Simulation summary

unsupported 6-cation-layer (100) slab cleaved from ferroelectric o-ZrO<sub>2</sub> (Pca21), polar axis c, 1×2 cell, bare, doped with 1 Ta for Zr and 1 N for O per 51 Å² cell, dopants in the middle layers
functional: r2SCAN+rVV10
remark: not checked against measurements; the doped film is only metastable
shortest distance from Ta to N: 1.95 Å
mean change in the bond vectors far from the dopants: 0.03 Å